Computed values

## SnAu2Ba2As (space group No. 187), Ge_As defect, 1 in every 4 substituted
LDA results
remark: doubtful: it includes the strain energy of another functional's geometry
substitution energy: 0.93 eV

## Al3CuPt4Sr2 (space group No. 115), In_Al defect (4-fold site), 1 in every 12 substituted
r2SCAN+rVV10+SOC results
remark: doubtful: it includes the strain energy of another functional's geometry
substitution energy: 0.48 eV

## TiZr2HfTe8 (space group No. 10), Sb_Te defect (next to 1 Ti and 2 Zr), 1 in every 16 substituted
r²SCAN results
remark: doubtful: it includes the strain energy of another functional's geometry
substitution energy: 1.38 eV

## Ge2N2O (space group No. 8), Sn_Ge defect, 1 in every 12 substituted
PET-OMat-S (machine-learned potential) results
substitution energy: 1.10 eV

## Al2Ru3La5 (space group No. 199), Mn_Ru defect, 1 in every 12 substituted
r²SCAN results
substitution energy: 1.41 eV

## LiCs2PO4 (space group No. 36), Mg_Li defect, 1 in every 4 substituted
AM05 results
remark: doubtful: it includes the strain energy of another functional's geometry
substitution energy: 2.15 eV

## PtK4P2 (space group No. 166), Sr_K defect (6-fold site), 1 in every 16 substituted
r2SCAN+rVV10 results
substitution energy: -1.36 eV

## Ca2AgCu3Sn4 (space group C222), Zr substituting for Ca, 1 in 6
HSE06 results
remark: doubtful
substitution energy: 1.28 eV

## Mg3Ba2Si4 (space group No. 2), Sr_Ba defect (14-fold site), 1 in every 8 substituted
r2SCAN+SOC results
remark: doubtful: it includes the strain energy of another functional's geometry
substitution energy: 0.16 eV

## ordered TiS0.5Te1.5 (space group No. 6), Sb_Te defect (site 2 of 3), 1 in every 12 substituted
rVV10 results
substitution energy: 1.02 eV

## α-tungsten diphosphide, N_P defect (6-fold site), 1 in every 24 substituted
PBEsol results
substitution energy: 1.74 eV

## NbZr2Se6, I_Se defect (next to 1 Nb and 2 Zr) in a sheet, 1 in every 18 substituted
MS0 results
remark: doubtful: it includes the strain energy of another functional's geometry
substitution energy: 0.29 eV